DFT results

At the r2SCAN level, the near-interfacial N-on-O defect (H added) in Al<sub>2</sub>O<sub>3</sub> (amorphous) on In<sub>2</sub>O<sub>3</sub>(001) (bixbyite) (2.5 Å into the bixbyite In2O3 from interface 1) (remark: one site in one model; not checked against measurements) shows a binding energy (positive if bound) relative to interstitial H 7.3 Å into the bixbyite In2O3 (Fermi level at mid-gap of bixbyite In2O3) of 0.74 eV and a binding energy (positive if bound) relative to interstitial H 7.3 Å into the bixbyite In2O3 (Fermi level at the CBM of bixbyite In2O3) of 1.07 eV.